1. niobium(IV) carbide (Fm-3m), O bound to the Nb vacancy, O coordination: 5 Nb, host C off-site: r2SCAN+rVV10 on rescaled r2SCAN geometries (remark: not checked against measurements) interstitial O–vacancy binding energy without zero-point correction (positive = attractive) 3.81 eV, vacancy trap binding energy for the oxygen interstitial (attraction positive, r2SCAN ZPVE included) 3.81 eV
2. ZrB2 (P6/mmm), O trapped at a vacancy of Zr, O next to 2 B: r2SCAN+rVV10 on rescaled r2SCAN geometries (remark: not checked against measurements) interstitial O–vacancy binding energy without zero-point correction (positive = attractive) 1.74 eV, vacancy trap binding energy for the oxygen interstitial (attraction positive, r2SCAN ZPVE included) 1.76 eV
3. zirconium disilicide (Cmcm), O bound to the Si vacancy, lowest-energy Si site, O coordinated by 1 Si and 2 Zr: PBEsol on rescaled r2SCAN geometries (remark: not checked against measurements) interstitial O–vacancy binding energy without zero-point correction (positive = attractive) 1.27 eV, vacancy trap binding energy for the oxygen interstitial (attraction positive, r2SCAN ZPVE included) 1.29 eV